With r²SCAN, we obtain for Y₄Sb₃S [Pmm2, No. 25] ((100) plane strained biaxially by +1%) a length of lattice vector a of 4.228 Å, a b of 7.365 Å, a unit cell dimension c of 7.455 Å, a ρ of 5.386 g/cm3, an average distance from each atom to its closest neighbor of 3.048 Å and a d_min(Y–first shell) of 3.025 Å. Calculations on PtFe₂V₃ [P3m1, No. 156] with GGA-PBEsol yield a lowest Γ-point phonon frequency excluding acoustic modes (imaginary reported as negative) of -105.2 cm-1. Calculations on Nb3VCrN5 [R3m] with HISS yield a N(E) within ~0.2 eV of E_F of 0.166 states/eV per atom, a spin polarisation near the Fermi level of -41.64 % and a maximum atom-resolved spin moment of 2.611 μB. With vdW-DF3-opt2, we obtain for C₁₈H₁₀Te₄ [P1̄, No. 2] (4.5 GPa) a V/N of 11 A^3/atom.